Simulation summary

Li3Ti4O9 (C2/m) / DFT (PBEsol) / magnetization M: 0.0 μB/atom
Ti2N2ICl (P2/c) / r2SCAN+rVV10 / magnetization M: 0.0 μB/atom
KNaCrO4 (P3m1) / DFT (r2SCAN) / ρ: 2.80 g/cm^3 / energy above the convex hull of competing phases: 18 meV/atom / E_coh per atom: 4.49 eV per atom
MgS2O7 (P-1) / DFT (PBE) / mean atomic volume: 14 Å3/atom
Hf3Pt15Sn2 (P4/mmm) / DFT (PBE) / mean atomic volume: 17 Å3/atom
KCrTe2 (R3m) / hybrid DFT (HSE06) / calculated bandgap energy: 0.7 eV
CeBC3 (Pbam) / DFT (PBE) / formation enthalpy: -0.3 eV per atom
Ag3ZrF10 (P-3m1) / DFT (r2SCAN) / magnetization M: 0.0 μB/atom
BaZrF6 (Fm-3m) / DFT (r2SCAN) / ρ: 2.89 g/cm^3 / energy above the convex hull of competing phases: 82 meV/atom / E_coh per atom: 5.72 eV per atom
RbYHgTe3 (Cmcm) / hybrid DFT (HSE06) / calculated minimum direct band gap: 1.68 eV
LiIn2 (P63/mmc) / DFT (r2SCAN) / ρ: 5.09 g/cm^3 / E_coh per atom: 2.26 eV per atom / density of states at the Fermi level: 0.31 per eV per atom
Sr2HfTiO6 (P2_1/c) / DFT (r2SCAN) / ρ: 6.47 g/cm^3 / energy above the convex hull of competing phases: 13 meV/atom